Simulation summary

Compound, System, Theory, Shortest bond from adsorbate N to surface La [Å], Shortest bond from adsorbate Hf to surface O [Å], Largest change in Hf-N bond length on adsorption [Å], Largest change in Hf-C bond length on adsorption [Å], Largest change in C-N bond length on adsorption [Å]
HfCp(NMe2)3 adsorbed on bare hexagonal La2O3(0001), "coverage 0.83 per nm², intact", r2SCAN+rVV10, 2.72, 2.06, 0.141, 0.119, 0.016